LAK predicts that ordered In0.5Al0.5Te in Cm (under uniaxial strain of -1.5% in the [100] direction) has a calculated smallest valence-to-conduction band gap at the same k-point of 0.958 eV.
DSH gives C21H12OSe2 in P2/c (remark: doubtful: the cells may differ in a second way, such as a distortion that only some of them made, so their differences needn't come from the stated change) a calculated smallest valence-to-conduction band gap at the same k-point of 2.378 eV.
LAK predicts that Mg2InSbO6 in R3 has a calculated smallest valence-to-conduction band gap at the same k-point of 3.333 eV.
HSE06+D3(BJ) gives CH7P7O4 in Pc (at a pressure of 1.5 GPa) a calculated smallest valence-to-conduction band gap at the same k-point of 2.195 eV.
DD-PBE0 predicts that Sc2S3 in Fddd (+2.4% biaxial strain in the (001) plane, other dimensions held) has a calculated smallest valence-to-conduction band gap at the same k-point of 2.113 eV. In experiments on unstrained Sc2S3 (Fddd), the band gap is 2.78 eV.
DSH gives pentaerythritol (C5H12O4) (at a pressure of 6 GPa) a calculated smallest valence-to-conduction band gap at the same k-point of 9.483 eV.
HISS predicts that PPbF7 in P-1 has a calculated smallest valence-to-conduction band gap at the same k-point of 7.901 eV.
BEEF-vdW predicts that Mg4TaNbO9 in P3c1 has a calculated smallest valence-to-conduction band gap at the same k-point of 3.927 eV.